| crystal | space group | system | method | shortest C-Mo interatomic distance [Å] |
|---|---|---|---|---|
| molybdenum | Im-3m | substitutional-interstitial Mg-C pair (Mg on the Mo site), 108-site cell, d_pair = 2.24 Å, 4 host neighbors in common, CN(C–Mo) = 5 | r2SCAN meta-GGA | 1.94 |